[r²SCAN and r²SCAN+rVV10] Cs2Hg3I8 in Cm, No. 8: electronic permittivity = 4.24, ionic permittivity = 4.92, refractive index = 2.06, birefringence = 0.068, reflectance below the gap = 0.120, electronic polarisability = 71.9 Å³ per formula unit
[r²SCAN] glaserite-type Cr2K3NaO8 (remark: has imaginary modes): most imaginary phonon frequency = -35 cm-1, highest phonon frequency = 1030 cm-1, highest longitudinal phonon frequency at gamma = 1030 cm-1
[r²SCAN] Ca2OSc2Si2 in I4/mmm, No. 139 (remark: may be too low, without LO-TO splitting): highest phonon frequency = 497 cm-1
[HSE06 + SOC] Cu2S3SiTeZn in Cm, No. 8, electron transport: Seebeck coefficient at 900 K (doping 1e+18 per cm³) = -533 μV/K, Seebeck coefficient at 900 K (doping 1e+19 per cm³) = -340 μV/K, Seebeck coefficient at 900 K (doping 1e+20 per cm³) = -180 μV/K